{"compound": "Ba2CaBi2", "space_group": "#36", "system": "Te-for-Bi substitution (Te_Bi), position 4a, x/a = 0, y/b = 0.18, z/c = 0.74", "method": "HSE06", "ε(0/+) − Ev [eV]": 1.34, "Ec − ε(0/+) [eV]": 0.02}
{"compound": "wurtzite BeO", "space_group": "#186", "system": "complex formed by an O monovacancy and an O monovacancy (V_O–V_O)", "method": "r2SCAN", "ε(+/2+) − Ev [eV]": 3.11, "ε(0/+) − Ev [eV]": 3.42, "ε(-/0) − Ev [eV]": 6.95, "ε(2-/-) − Ev [eV]": 7.23}
{"compound": "SiSe2", "space_group": "#122", "system": "Br-for-Se substitution (Br_Se)", "method": "HSE06", "ε(0/+) − Ev [eV]": 2.05, "Ec − ε(0/+) [eV]": 1.23, "ε(-/0) − Ev [eV]": 2.18, "Ec − ε(-/0) [eV]": 1.10}
{"compound": "Sr3CaHf4O12", "space_group": "#6", "system": "F-for-O substitution (F_O), Wyckoff 1b, (x, y, z) = (0.07, 0.5, 0.51)", "method": "HSE06", "ε(0/+) − Ev [eV]": 5.90, "Ec − ε(0/+) [eV]": 0.01}
{"compound": "Cu2SiSe3", "space_group": "Cc", "system": "Pm on Cu's site, site 4a at 0 0.09 0", "method": "r²SCAN with HSE06 band edges", "remark": "further charges may be stable; 4f levels left out", "ε(0/2+) − Ev [eV]": 0.81, "Ec − ε(0/2+) [eV]": 0.58}
{"compound": "Cu2GaAlTe4", "space_group": "#82", "system": "Mg-for-Ga substitution (Mg_Ga)", "method": "r²SCAN+rVV10 with HSE06 band edges", "ε(-/0) − Ev [eV]": 0.04, "Ec − ε(-/0) [eV]": 1.55}
{"compound": "α-quartz GeO2", "system": "O monovacancy (V_O)", "method": "HSE06", "ε(0/2+) − Ev [eV]": 2.50, "Ec − ε(0/2+) [eV]": 2.97}
{"compound": "Cu3GaAl2Se6", "space_group": "C2", "system": "Al vacancy, site 2a at 0 0.5 0", "method": "r²SCAN with HSE06 band edges", "remark": "further charges may be stable", "ε(3-/2-) − Ev [eV]": 0.85, "Ec − ε(3-/2-) [eV]": 1.07}
{"compound": "Sc2TeO6", "space_group": "#136", "system": "antisite Te on the Sc sublattice (Te_Sc)", "method": "r²SCAN with HSE06 band edges", "remark": "further charges may be stable", "ε(+/3+) − Ev [eV]": 1.77, "Ec − ε(+/3+) [eV]": 2.58}
{"compound": "SrLaMgTaO6", "space_group": "#7", "system": "Ca-for-La substitution (Ca_La)", "method": "HSE06", "ε(-/+) − Ev [eV]": 0.83, "Ec − ε(-/+) [eV]": 4.97}
{"compound": "YCuSe2", "space_group": "#12", "system": "Ni-for-Cu substitution (Ni_Cu)", "method": "r²SCAN with HSE06 band edges", "ε(0/+) − Ev [eV]": 0.50, "Ec − ε(0/+) [eV]": 1.47, "ε(-/0) − Ev [eV]": 1.14, "Ec − ε(-/0) [eV]": 0.83}
{"compound": "β-NaBH4", "space_group": "#137", "system": "Ca-for-Na substitution (Ca_Na)", "method": "HSE06", "ε(0/+) − Ev [eV]": 6.59, "Ec − ε(0/+) [eV]": 1.03, "ε(-/0) − Ev [eV]": 7.33, "Ec − ε(-/0) [eV]": 0.29}
{"compound": "wurtz-stannite Li2CdSiS4", "system": "S monovacancy (V_S), Wyckoff 4b, (x, y, z) = (0.22, 0.83, 0.88)", "method": "DD-RSH-CAM", "remark": "further charges may be stable", "ε(+/2+) − Ev [eV]": 2.21, "Ec − ε(+/2+) [eV]": 2.55, "ε(0/+) − Ev [eV]": 2.35, "Ec − ε(0/+) [eV]": 2.42, "ε(-/0) − Ev [eV]": 4.20, "Ec − ε(-/0) [eV]": 0.56}
{"compound": "Y3ScO6", "space_group": "#206", "system": "O monovacancy (V_O)", "method": "DD-RSH-CAM", "ε(2-/-) − Ev [eV]": 6.51, "Ec − ε(2-/-) [eV]": 0.21}
{"compound": "KBaYSi2O7", "space_group": "#14", "system": "H interstitial defect (H_i)", "method": "r²SCAN with HSE06 band edges", "ε(-/+) − Ev [eV]": 3.96, "Ec − ε(-/+) [eV]": 2.52}
{"compound": "Si2Se3S", "space_group": "Cm", "system": "N on Se's site, site 2a at 0.37 0 0.09", "method": "r²SCAN+rVV10 with HSE06 band edges", "remark": "further charges may be stable", "ε(-/0) − Ev [eV]": 1.29, "Ec − ε(-/0) [eV]": 1.60}